First-principles data

formula & system & functional & remark & Bader effective charge of tungsten in the ground state [e] & Bader charge of W with the core hole (hole charge included) [e] \\
\hline
bare W(110) & surface W atom (bonded to H and 10 W, and to Si of the adsorbate; level with the adsorbate-free surface's top heavy atom; one of 2 alike) beside intact adsorbed SiH2I2, coverage 0.88 per nm² & r²SCAN on r²SCAN+rVV10 geometries & at best metastable, as a reacted form is lower & 0.12 & -0.52 \\